Computed values

| Crystal | Symmetry | Case | Theory | Remark | Result |
|---|---|---|---|---|---|
| Hf$_{2}$CoLaN$_{4}$ | Cmcm | - | r2SCAN | - | volume 12.6 Å³/atom |
| HTT lanthanum cuprate | - | - | r2SCAN+U | - | formation energy -2.92 eV/atom |
| Ta7Si | C2/m | - | r2SCAN | - | density 15.43 g/cm³; energy above competing phases 20 meV/atom; cohesive energy 7.77 eV/atom; states at Fermi level 0.87 per eV per atom |
| TiSc$_{2}$Na$_{2}$KSe$_{6}$ | P-1 | - | r2SCAN | - | shear modulus 31 GPa; Young's modulus 75 GPa |
| UAgSmO$_{5}$ | C2/m | - | r2SCAN | 4f moments left out; the magnetic order is undecided | largest atomic moment 0.69 μB; magnetisation 0.00 T; size of the spin polarisation at Fermi level 100 %; lead of parallel spins over the best other order 0.0 meV per magnetic atom |
| ScNb2Se | P4/nmm | - | r2SCAN | - | net magnetic moment 0.00 μB/atom |
| Li$_{7}$O$_{3}$ | P-3m1 | - | r2SCAN | - | formation energy -1.77 eV/atom |
| LiMnFeO3 | Cm | - | r2SCAN+U | - | magnetisation with spins free to turn 0.00 T; net moment per magnetic atom with spins free to turn 0.00 μB |
| ScTaGe | I4/mmm | - | r2SCAN | the magnetic order is undecided | net magnetic moment 0.00 μB/atom |
| BiMoS3 | P63mc | - | r2SCAN+rVV10 | - | volume 21.1 Å³/atom |
| TiV3N4 | P63/mmc | - | r2SCAN | - | formation energy -1.42 eV/atom |
| Al$_{5}$KP$_{4}$Te$_{2}$ | I-4m2 | - | r2SCAN | - | formation energy -0.77 eV/atom |
| Ti6Mn9Ga2Si | P-3m1 | double counting: fixed, bands: r2scan, kelvin: 600 | r2SCAN+DMFT at 600 K with a fixed double counting | - | magnetic ions' share of the states at the poorer edge of the gap by DMFT, taken as 0 if there is no gap or a wide band sets it 0.00 % |
| LaNbO$_{5}$ | P2$_{1}$/c | - | r2SCAN+rVV10 | - | formation energy -2.82 eV/atom |
| CuYTeS | Pnma | - | r2SCAN+rVV10 | - | density 5.37 g/cm³; energy above competing phases 52 meV/atom; cohesive energy 4.85 eV/atom |
| Co$_{5}$SiP$_{2}$ | P4/nmm | - | r2SCAN+rVV10 | - | density 7.36 g/cm³; energy above competing phases 50 meV/atom; cohesive energy 5.03 eV/atom; states at Fermi level 0.42 per eV per atom |